Calculated properties

Crystal, Symmetry, Case, Method, Remark, Isotropic hf interaction constant a of ⁶⁹Ga [MHz], "b(⁶⁹Ga) (axial hf term, A∥ = a + 2b) [MHz]"
wurtzite GaN, P63mc, "Al on Ga's site next to Mn on Ga's site, charge -1, spin 5/2, about C1 symmetry, nucleus: Ga with 4 N at 1.91 to 1.96 Å, 3.18 Å from the atom with the most spin", PBEsol on HSE06 geometries, the isotropic part lacks core polarization, 11.2, 0.65